Calculated properties

Sr2Ca4Zn2As2Se5 (R-3m) | r2SCAN+rVV10 | mass density: 4.46 g/cm³ | energy relative to the most stable decomposition products: 8 meV atom⁻¹ | cohesive energy (E_coh): 4.21 eV/atom
BiO2 (P4/m) | r2SCAN+rVV10 | mass density: 6.88 g/cm³ | energy relative to the most stable decomposition products: 194 meV atom⁻¹ | cohesive energy (E_coh): 3.69 eV/atom
W3MoS8 (P-6m2) | r2SCAN+rVV10 | mass density: 6.91 g/cm³ | energy relative to the most stable decomposition products: 0 meV atom⁻¹ | cohesive energy (E_coh): 5.59 eV/atom
KHf8C2N8 (P2/m), NM calculation | DFT-r2SCAN | mass density: 9.96 g/cm³ | cohesive energy (E_coh): 7.15 eV/atom | electronic DOS g(EF): 0.116 per eV per atom
MnFeOs3 (Cmcm) | DFT-r2SCAN | mass density: 17.07 g/cm³ | energy relative to the most stable decomposition products: 61 meV atom⁻¹ | cohesive energy (E_coh): 6.43 eV/atom | electronic DOS g(EF): 0.63 per eV per atom
KScO2 (R-3m) | DFT-r2SCAN | mass density: 3.53 g/cm³ | cohesive energy (E_coh): 5.66 eV/atom; vs lab value: density = 3.46 g/cm³ (α-NaFeO2 type, powder)
CaLa2Te4 (R-3m) | r2SCAN+rVV10 | mass density: 5.24 g/cm³ | energy relative to the most stable decomposition products: 119 meV atom⁻¹ | cohesive energy (E_coh): 4.73 eV/atom
rhombohedral LaAlO3 (R-3c) | r2SCAN+rVV10 | mass density: 6.57 g/cm³ | energy relative to the most stable decomposition products: -102 meV atom⁻¹ | cohesive energy (E_coh): 6.99 eV/atom; vs lab value: density = 6.532 g/cm³ (perovskite, from unit-cell volume)